DFT results

formula & system & method & remark & segregation energy E_seg, referenced to the lowest-energy site in bulk Ru (negative means segregation is favorable) [eV] \\
\hline
interstitial carbon at an asymmetric 86° grain boundary in hexagonal close-packed ruthenium, boundary planes (8 -9 1 5)/(4 -3 -1 -15) & stability rank 8 (of 84 sites, from the most stable down) by ML interatomic potential, 0.97 solute atoms per nm² of area & PBEsol & not checked against measurements & -1.12 \\